First-principles data

Si dangling bond (backed by three Si) with added H near the interface of HfO2/SiO2 on Si(001), 0.7 Å deep in Si, interface 4, bottom Si(001)/SiO2 interface by HISS (remark: one site in one model; shallow levels aren't counted; a lower structure may be missing) => stable charge across the gap of Si 0.00 e